DFT results

| formula | symmetry | method | result |
|---|---|---|---|
| Au₅CuAs | P4/mmm | GGA-PBEsol | incompressibility 137 GPa |
| TaNi5PtTe2 | C2/m | r²SCAN | calculated density 10.86 g/cc; energy relative to competing phases 113 meV/atom; cohesive energy 4.83 eV atom⁻¹; density of states at the Fermi energy 0.42 per eV per atom |